With DD-r²SCAN, we obtain for the Pt_Ga defect in 3C-GaP (energetically preferred configuration in each charge state) (remark: the spin is unsure; not checked against measurements) a relaxation volume for q = -1, EF at the VBM of -3.0 Å³, a relaxation volume in charge state -1 with the Fermi level at the conduction band minimum of -0.1 Å³, a minimum dE_f/dε over defect orientations for biaxial tensile strain in the (001) plane, q = -1, EF at the VBM of -138 meV/%, a max. slope of formation energy vs. (001) biaxial tensile strain across orientational variants of the defect, q = -1, EF = VBM of 98 meV/%, a dE_f/dε for uniaxial stress ∥ [110] (ε > 0 in tension, q = -1, EF = E_VBM, min. over orientations) of -68 meV/% and a maximum strain derivative of the defect formation energy over orientations, uniaxial tension along [110], charge state -1, Fermi level at the VBM of 48 meV/%. Calculations on the Pt_i defect in cubic BAs in F-43m (in the lowest-lying minimum on its diffusion path) with HSE (remark: not checked against measurements) yield a relaxation volume in charge state 0 of 23.8 Å³. Calculations on the Si_C–Si_C center in 4H-SiC in P63mc (energetically preferred configuration in each charge state) with DD-r²SCAN (remark: not checked against measurements) yield a relaxation volume for q = +1, EF at the VBM of 29.0 Å³, a relaxation volume in charge state +1 with the Fermi level at the conduction band minimum of 29.4 Å³, a strain derivative of the defect formation energy, dE_f/dε, for biaxial tension in the (001) plane, q = +1, EF at the VBM of -703 meV/%, a dE_f/dε for uniaxial stress ∥ [100] (ε > 0 in tension, q = +1, EF = E_VBM, min. over orientations) of -344 meV/% and a maximum strain derivative of the defect formation energy over orientations, uniaxial tension along [100], charge state +1, Fermi level at the VBM of -154 meV/%. Calculations on the Al_Hf–W_Hf center in monoclinic HfO2 (energetically preferred configuration in each charge state) with HSE (remark: not checked against measurements) yield a relaxation volume in charge state 0 of -9.7 Å³. With HSE, we obtain for a vanadium-on-Sn substitution in tetragonal rutile SnO2 (energetically preferred configuration in each charge state) (remark: not checked against measurements) a relaxation volume for q = +1, EF at the VBM of -7.9 Å³, a relaxation volume in charge state +1 with the Fermi level at the conduction band minimum of 0.9 Å³, a strain derivative of the defect formation energy, dE_f/dε, for biaxial tension in the (001) plane, q = +1, EF at the VBM of 93 meV/% and a slope of defect formation energy vs. tensile strain, uniaxial stress along [100], charge +1, Fermi level at the valence band edge of 19 meV/%. With HSE, we obtain for the Ga_i defect in theta-Al2O3 (in the lowest-lying minimum on its diffusion path) (remark: a rival form or path lies close; not checked against measurements) a relaxation volume for q = +3, EF at the VBM of 15.0 Å³ and a relaxation volume in charge state +3 with the Fermi level at the conduction band minimum of 36.9 Å³. With r²SCAN, we obtain for the Ge_i defect in ZrSiO4 in I41/amd (in the lowest-lying minimum on its diffusion path) (remark: a rival form or path lies close; not checked against measurements) a relaxation volume in charge state 0 of 14.1 Å³. Calculations on the La_Hf–N_O center in ordered Hf0.5Zr0.5O2 in Pc (alloy with ordered site occupancies, energetically preferred defect structure taken separately for each charge) with r²SCAN (remark: not checked against measurements) yield a relaxation volume in charge state 0 of 14.7 Å³, a formation energy sensitivity to equibiaxial tensile strain in the (001) plane for the defect with charge 0, ∂E_form/∂ε of -187 meV/% and a formation energy change per unit tensile strain under [100] uniaxial stress, defect charge 0 of -92 meV/%. With r²SCAN, we obtain for interstitial F in wurtzite BeO in P63mc (in the lowest form on its migration path) (remark: a rival form or path lies close; not checked against measurements) a relaxation volume for q = +1, EF at the VBM of 12.7 Å³ and a relaxation volume in charge state +1 with the Fermi level at the conduction band minimum of 20.6 Å³. Calculations on the Pd_Ge defect in diamond-cubic Ge in Fd-3m (energetically preferred configuration in each charge state) with r²SCAN yield a relaxation volume for q = +1, EF at the VBM of 0.0 Å³, a relaxation volume in charge state +1 with the Fermi level at the conduction band minimum of 7.4 Å³, a minimum dE_f/dε over defect orientations for biaxial tensile strain in the (001) plane, q = +1, EF at the VBM of -33 meV/%, a max. slope of formation energy vs. (001) biaxial tensile strain across orientational variants of the defect, q = +1, EF = VBM of 66 meV/%, a dE_f/dε for uniaxial stress ∥ [110] (ε > 0 in tension, q = +1, EF = E_VBM, min. over orientations) of -16 meV/% and a maximum strain derivative of the defect formation energy over orientations, uniaxial tension along [110], charge state +1, Fermi level at the VBM of 32 meV/%. Calculations on the Li_Ga–Zr_Ga center in β-Ga2O3 in C2/m (energetically preferred configuration in each charge state) with DD-r²SCAN (remark: not checked against measurements) yield a relaxation volume for q = -1, EF at the VBM of 10.9 Å³, a relaxation volume in charge state -1 with the Fermi level at the conduction band minimum of 3.8 Å³, a strain derivative of the defect formation energy, dE_f/dε, for biaxial tension in the (001) plane, q = -1, EF at the VBM of -172 meV/% and a slope of defect formation energy vs. tensile strain, uniaxial stress along [100], charge -1, Fermi level at the valence band edge of -46 meV/%. Calculations on Mg on Al's site next to Si on Al's site in rhombohedral LaAlO3 in R-3c (in its lowest form at each charge) with HSE (remark: rough, as the host's stress is far from linear; not checked against measurements) yield a relaxation volume for q = +2, EF at the VBM of 4.4 Å³ and a relaxation volume in charge state +2 with the Fermi level at the conduction band minimum of 1.5 Å³. With r²SCAN, we obtain for P bound to the Hf vacancy in HfN in Fm-3m (P coordinated by 1 N) (remark: rough, from a coarse k-mesh) a trace of the relaxation volume tensor of 7.5 Å³. Calculations on diffusion of interstitial He in ZrSi2 in Cmcm (highest-lying saddle-point configuration for helium migration in the [001] direction, with 2 Zr and 4 Si beside the migrating atom) with r²SCAN (remark: rough, from a coarse k-mesh) yield a trace of the relaxation volume tensor of 9.8 Å³. With r²SCAN, we obtain for the Be_Al–C_N center in w-AlN (energetically preferred configuration in each charge state) (remark: not checked against measurements) a relaxation volume in charge state 0 of 0.9 Å³, a formation energy sensitivity to equibiaxial tensile strain in the (001) plane for the defect with charge 0, ∂E_form/∂ε of -36 meV/% and a formation energy change per unit tensile strain under [100] uniaxial stress, defect charge 0 of -13 meV/%. Calculations on the P_Si–Ti_Si center in β-Si3N4 (energetically preferred configuration in each charge state) with HSE (remark: not checked against measurements) yield a relaxation volume for q = +1, EF at the VBM of 3.6 Å³, a relaxation volume in charge state +1 with the Fermi level at the conduction band minimum of 5.8 Å³, a strain derivative of the defect formation energy, dE_f/dε, for biaxial tension in the (001) plane, q = +1, EF at the VBM of -35 meV/%, a dE_f/dε for uniaxial stress ∥ [100] (ε > 0 in tension, q = +1, EF = E_VBM, min. over orientations) of -30 meV/% and a maximum strain derivative of the defect formation energy over orientations, uniaxial tension along [100], charge state +1, Fermi level at the VBM of 4 meV/%.